Simulation summary

Formula  Case  Functional  Remark  Average length of the stretching bonds [Å]  Bond-parallel Cartesian force constant k_∥ between the two bonded atoms [eV/Å²]  Proportion of the band due to the named motion [%]
hydroxylated α-cristobalite SiO2(101) (single silanols, 4.9 OH/nm²)  band of the Si-O stretch of OH bonded to Si (mixed with the motion of the slab's own bonds; the lower in wavenumber of 2 such; one mode per cell) at the reacting site before the step O-HfCl3* + HCOOH → O-HfCl2(O2CH)* + HCl (earlier: HfCl4 binds at O-H and loses Cl as HCl), simulation cell of 1.6 nm²  r2SCAN+rVV10  -  1.634  25.3  72
OH-terminated α-Al2O3(0001) with 15.3 bridging OH nm⁻²  band of the C-C stretch of CH3 bonded to C (mixed with the rock of CH3 bonded to C; one mode per cell) at the reacting site after the step O-H* + Ru(EtCp)2 → O-Ru(EtCp)* + EtCpH, simulation cell of 1.4 nm²  r2SCAN+rVV10  the product may have lower forms  1.524  18.4  38